DFT results

With r²SCAN, we obtain for a neutral Sn monovacancy in trigonal Sr3PtIn3Sn2 (P31m, No. 157) (27-atom cell) a density of states within about 0.4 eV of the Fermi level of 0.406 states/eV per atom.

With HSE06, we obtain for the (11-20) facet of rhombohedral lithium antimonate (R-3c, No. 167) (10.4 Å film) an electron affinity of 5.7 eV.